Simulation summary

Within r2SCAN, Ca1 Ge1 P1 Ru2 (space group I4mm) is found to have a principal component of the electric field gradient at the phosphorus site of 4.29 ×10²¹ V/m² and a P quadrupolar asymmetry parameter ηQ of 0.00.